DFT results

bare Ru(0001), reaction C6H9* + H2O → hexyne + OH* at a full inhibitor layer of 3-hexyne (bound by hexyne → C6H9* + ½ H2; 3.2 per nm²), 1.57 nm² cell by optB88-vdW//r2SCAN+rVV10 (remark: r2SCAN+rVV10 missed its lab check on layers' densities and losses) → reaction energy (from the separated reactants to the adsorbed products) -0.51 eV, reaction energy (from the separated reactants to the separated products) 1.82 eV, reaction energy (from the separated reactants to the separated products, with the surface annealed) 1.55 eV, desorption energy of the gaseous product 2.33 eV